1. H-covered Si(001)-2×1, strained by −1.5% in its plane, neutral Sb atom on Si's site, 2.29 nm² cell: r2SCAN+rVV10 (remark: a state is metallic, and so sensitive to the k-mesh) mean length of the Sb atom's bonds to the host (in the ninth atomic layer) 2.54 Å